NbRuFePt (space group Pmmm) by r²SCAN → DOS within ~0.4 eV of EF 0.580 states/eV per atom, electron spin polarization in an energy window around EF -44.66 %, largest local spin magnetic moment μ_spin 2.927 Bohr magnetons
Mg5ZnIn2 (space group C2/m), neutral Zn-on-In antisite, 32-atom cell by PBEsol → DOS within ~0.4 eV of EF 0.384 states/eV per atom
Sr2Pt4GaAl3 (space group C222), Ba substituting for Sr, 1 in 6 by vdW-DF-C09 → DOS within ~0.4 eV of EF 0.490 states/eV per atom
InCrO2 (space group R-3m, rhombohedral) by HSE06 → DOS within ~0.4 eV of EF 0.023 states/eV per atom, electron spin polarization in an energy window around EF 2.53 %, largest local spin magnetic moment μ_spin 2.636 Bohr magnetons
Zn4SnPbTe8 (space group Amm2, orthorhombic) by LDA → DOS within ~0.4 eV of EF 0.240 states/eV per atom
Sc6IrAg5 (space group Immm, orthorhombic), Cd_Ag defect (site 1 of 3), 1 in 10 by HSE12s → DOS within ~0.4 eV of EF 0.560 states/eV per atom
Pt3In8Ga (space group Pm-3m, cubic), Ni_Pt defect, 1 in 6 by PBEsol → DOS within ~0.4 eV of EF 0.343 states/eV per atom
Ni7B3 (space group P63mc), neutral B-on-Ni antisite (site 2 of 3), 40-atom cell by HSE06 → DOS within ~0.4 eV of EF 0.350 states/eV per atom
KBa3Nb4O12 (space group P4/mmm, tetragonal), neutral V_Nb defect, 40-atom cell by PBEsol → DOS within ~0.4 eV of EF 0.103 states/eV per atom
Ni8Si (space group I4/mmm, tetragonal), neutral H_i defect, 27-atom cell by MS-B86bl → DOS within ~0.4 eV of EF 0.902 states/eV per atom, electron spin polarization in an energy window around EF -48.26 %, M_tot per cell 10.49 Bohr magnetons, largest local spin magnetic moment μ_spin 0.511 Bohr magnetons
W3Mo4 (space group I4/mmm) by BLYP → DOS within ~0.4 eV of EF 0.604 states/eV per atom
L12 Pt3Sn, Zn_Sn defect, 25% Zn by r²SCAN → DOS within ~0.4 eV of EF 0.485 states/eV per atom